V_O–N complex near the a-SiO2/a-InGaZnO4 interface, model 2, 1.3 Å into the amorphous InGaZnO4 from interface 2 / TASK (remark: one site in one model; the glass itself may hold the carrier; includes a wider rearrangement of the stack; the same calculation in HSE06 missed its lab check) / (+3/+2) charge transition level above the a-InGaZnO4 VBM: 0.96 eV